Task: estimate the TASK on r2SCAN geometries result for MgZnO$_2$ (Pmc2₁) with 6.25% Nb substitution for Zn (1.3×10²¹ cm⁻³) (periodically doped ordered alloy, neutral impurities, r2SCAN cell parameters from before doping, excluding SOC) (remark: not checked against measurements).
Answer: band velocity relative to the undoped band's (corrected for the array's band folding, at the Fermi surface) 0.94, spectral weight kept by the unfolded band (at the Fermi surface) 90 %, share of the band on Nb (at the Fermi surface) 5.5 % and share of the band on the replaced atom before doping (at the Fermi surface) 2.1 %

Task: estimate the PBEsol ΔSCF on HSE06 geometries result for an O atom (bonded to 1 Si at 1.58 Å and 1 Hf at 2.03 Å with an angle of 114°; 3.2 Å from the defect's centre; 0.3 Å into the amorphous SiO2 from the interface) at an O vacancy with 2 Al in place of 2 Hf beside it (charge 0; 1.3 Å into the monoclinic HfO2 from the interface) in a stack of monoclinic HfO$_2$(001)/amorphous SiO$_2$ stack (remark: atoms' shifts narrowly missed their lab check; one small model of the interface).
Answer: core-level O 1s binding-energy shift (relative to the same atom without the defect) -0.65 eV, initial-state part of the O 1s shift (relative to the same atom without the defect) -0.75 eV and final-state (screening) part of the O 1s shift (relative to the same atom without the defect) 0.10 eV

Task: estimate the r2SCAN+rVV10 result for a top La atom (originally bonded to 8 Cl) carrying 2 Me2amd (the surface has 2 Cl fewer; Me2amd = N,N'-dimethylacetamidinate) on (10$\bar{1}$0) surface of LaCl$_3$ (1.96 nm² supercell).
Answer: Bader charge of the La atom 2.12 e, total Bader charge of the ligands -1.21 e, outward displacement of the La atom 0.31 Å, length of the La atom's shortest bond to the surface 2.89 Å and number of the La atom's remaining bonds to the surface 6

Q: What does ωB97M-V/SMD//B3LYP-D4 with 12 explicit outer waters and a learned potential's vibrations give for the aqueous conversion of [Ni(C3H4N2)2(OH)(H2O)3]⁺ (octahedral, triplet, ligand bound by 2 ring N, protonated at ring N ×2) to [Ni(C3H3N2)(C3H4N2)(H2O)4]⁺ (octahedral, triplet, ligand bound by 2 ring N, protonated at ring N) (balanced by liquid water; ligand, in any protonation state: pyrazole) (remark: not checked against measurements; unsure by about 10 kJ/mol)?
A: The standard Gibbs energy change at 25 °C is 13.0 kJ/mol.

Q: What does r2SCAN+rVV10 give for Co on Mo's site beside a vacancy of Se in free-standing monolayer 2H-MoSe2 (remark: not checked against measurements)?
A: The formation energy when neutral (from hcp Co, bcc Mo and solid Se) is 4.73 eV.

Task: estimate the r2SCAN on HSE06 geometries result for a V$_\text{C}$-O$_\text{C}$ pair in C (carbon) (space group Fd$\bar{3}$m) (charge +1, spin 1/2, about Cs symmetry, nucleus: C with 4 C at 1.54 to 1.56 Å, 2.43 Å from the atom with the most spin, mean of 2 alike) (remark: may be spin-contaminated; in a test radical the isotropic part was over 25% off the all-electron value).
Answer: isotropic ¹³C hyperfine coupling a 31.7 MHz and axial ¹³C hyperfine coupling b (A∥ = a + 2b) 4.75 MHz

Task: estimate the DFT (r2SCAN) result for substitutional germanium on an tantalum site in a-Cu$_{50}$Ta$_{50}$ (average over sites) (remark: a learned potential made the glass).
Answer: Bader charge of Ge -0.72 e, Bader volume of Ge 17.5 Å³, magnetic moment of Ge 0 μB and distance from Ge to its nearest atom 2.49 Å

Q: What does transition-state theory with Eckart tunneling on ωB97M-V//ωB97X-D3(BJ) give for the gas-phase ligand exchange Hf(C2H5)Cl3 + Zn(C2H5)2 → Hf(C2H5)2Cl2 + Zn(C2H5)Cl (remark: not checked against measurements; a lower saddle may exist; part of the path wasn't followed, so the barrier may be higher; overstated, as the saddle lies below the reactants)?
A: The log10 of the reaction probability per collision (100 °C, high-pressure limit) is -6.7, the log10 of the reaction probability per collision (200 °C, high-pressure limit) is -6.7, the log10 of the reaction probability per collision (300 °C, high-pressure limit) is -6.7 and the log10 of the reaction probability per collision (400 °C, high-pressure limit) is -6.7.